Simulation summary

1. CuCl, (110) film, about 9 Å thick, with F for the outermost Cl: MS2 IP 4.7 eV
2. ordered Sn0.5Ge0.5Se0.5Te0.5 (space group Pmc21), ultrathin sheet, 3 layers: DFT-LDA (remark: doubtful) IP 4.5 eV
3. anatase (titanium dioxide), (100)-oriented surface, 7.5 Å film: GGA-PBEsol IP 7.2 eV; vs observed: TiO2 (anatase, I41/amd): ionisation energy = 7.3 eV (valence band maximum relative to vacuum)
4. ordered CdS0.8Se0.2 (space group R3m), (11-20)-oriented surface, 4.2 Å film: r²SCAN IP 6.2 eV
5. ordered SiAs0.5P0.5 (space group Cm), ultrathin sheet, 1 layer: PBE+D4 (remark: doubtful) IP 5.7 eV
6. zinc-blende SiGe (space group F-43m), (110) surface, 21.8 Å film, hydrogen-capped: DFT-LDA IP 4.5 eV
7. ordered NaIn0.5Ga1.5O3, ultrathin sheet: GGA-PBE (remark: doubtful) IP 4.3 eV
8. rutile-type silica, (110)-oriented surface, 12.0 Å film: PBE+D3 IP 8.0 eV; vs observed: SiO2 (amorphous): ionisation energy = 9.4 eV
9. ScGaZnO4 (space group R3m), (11-20)-oriented surface, 6.5 Å film: HSE03 IP 7.0 eV
10. Ge4H, ultrathin sheet: optB88-vdW IP 4.6 eV
11. GaAlSb2 (space group R3m), (11-20) surface, 8.8 Å film: GGA-PBE IP 4.7 eV
12. carbon (C), P_C in a sheet, 1 in 32: PBE+D3(BJ) IP 4.4 eV
13. ordered Ge0.5Si0.5O2 (space group P21/c), (001)-oriented surface, 9.4 Å film: GGA-PBEsol IP 7.2 eV
14. ordered W0.5Mo0.5SSe (space group Pm), ultrathin sheet, 3 layers: r²SCAN+D3(BJ) IP 5.3 eV
15. CuPt-ordered Ga2PAs (space group R3m), (11-20) surface, 11.8 Å film: PBEsol+D3(BJ) IP 5.1 eV
16. ordered Sc0.5Al0.5N (space group Cm), (010)-oriented surface, 10.1 Å film: r²SCAN IP 4.6 eV
17. Al2NP (space group R3m), (11-20) surface, 5.2 Å film: GGA-PBEsol IP 5.2 eV
18. SnBiSbTe4 (space group R3m), ultrathin sheet, 1 layer: HSE03 (remark: doubtful) IP 5.1 eV
19. Li2O (space group Fm-3m), (111) surface, 13.2 Å film: MS2 IP 4.0 eV
20. Tl6TeO6 (space group R-3), (0001) surface, 11.2 Å film: r²SCAN IP 4.5 eV
21. HfSiC2 (space group P63mc), (11-20)-oriented surface, 8.4 Å film: GGA-PBEsol IP 3.7 eV
22. Mg2AsI (space group R3m), (11-20)-oriented surface, 8.9 Å film: GGA-PBE IP 5.1 eV
23. ScCdInO4 (space group R3m), (11-20) surface, 3.4 Å film: DFT-LDA IP 6.3 eV
24. alpha-gallium germanium telluride, ultrathin sheet, 2 layers: r²SCAN+D3(BJ) IP 4.8 eV